compound, system, method, remark, equilibrium charge state with E_F = E_VBM of Si₀.₇₅Ge₀.₂₅ [e], stable charge state at the CBM of Si₀.₇₅Ge₀.₂₅ [e]
O vacancy with added F near the interface of SiO2 on Si0.75Ge0.25(001) strained to Si, "a-SiO₂ side of interface 1, d = 1.8 Å", DFT-r2SCAN, one site in one model; shallow levels aren't counted; its depth differs with its charge, 1, -1